Calculated properties

At the OFR2 level, orthorhombic barium ruthenium nitride (BaRuN3) [Pmc21] shows an electronic density of states near the Fermi level (within about 0.2 eV) of 0.267 states/eV per atom.
At the r2SCAN level, rhombohedral Y7LuC3N [R3m] (pressurized to 4.5 GPa) shows a calculated energy band gap of 0.00 eV.
According to r2SCAN, TaRuCo2 [I4/mmm] has an electronic density of states near the Fermi level (within about 0.2 eV) of 0.724 states/eV per atom and a Fermi-surface average of vF of 3.310 10⁵ m/s.
According to r2SCAN, monoclinic vanadium tungsten cobalt germanide (V3WCo4Ge4) [Pm] has an electronic density of states near the Fermi level (within about 0.4 eV) of 0.773 states/eV per atom.